Computed values

Crystal; System; Functional; Result
zinc blende Al0.83Sc0.17N doped with 4.17% La on the cation sites; unstressed, disorder represented by a single Al38Sc8La2N48 quasirandom cell; r2SCAN+rVV10; "mean net Bader charge of Al 2.48 e; mean net Bader charge of Sc 1.86 e; mean net Bader charge of La 1.78 e; mean net Bader charge of N -2.35 e"
zinc blende Al0.83Sc0.17N doped with 8.33% In on the cation sites; unstressed, disorder represented by a single Al36Sc8In4N48 quasirandom cell; r2SCAN+rVV10; "mean net Bader charge of Al 2.49 e; mean net Bader charge of Sc 1.87 e; mean net Bader charge of In 1.49 e; mean net Bader charge of N -2.30 e"